Computed values

Task: estimate the RPBE on r2SCAN geometries result for one impact of a neutral 25 eV H atom on bare silicon (100) with p(2×2) dimer buckling (0 K slab, normal-incidence trajectory whose line lies 1.79 Å from one Si at the top and 0.84 Å from another Si 1.4 Å under the top, taken at the projectile's force maximum) (remark: not checked against measurements; the pseudopotentials make the closest collision's repulsion too low; one trajectory, not a mean).
Answer: potential energy relative to the slab at rest and the projectile at infinity 20.86 eV

Q: What does DFT (r2SCAN) give for one impact of a neutral 35 eV Ar atom on rearranged form of amorphous Si3N4 with F and NH (incident along the normal, on a line that passes 1.77 Å from H 0.7 Å above the top and 1.30 Å from N at the top, slab at 0 K, at the moment of the greatest force on the projectile) (remark: not checked against measurements; one trajectory, not a mean; a learned potential made the glass)?
A: The potential energy relative to the slab at rest and the projectile at infinity is 15.92 eV.

Task: estimate the r2SCAN+rVV10 on r2SCAN geometries result for one impact of a neutral 50 eV Ar atom on free monolayer of h-BN (incident at 75° from the normal, on a line that passes 1.94 Å from N at the top and 1.56 Å from B at the top, slab at 0 K, at the moment of the greatest force on the projectile) (remark: not checked against measurements; one trajectory, not a mean).
Answer: potential energy relative to the slab at rest and the projectile at infinity 2.94 eV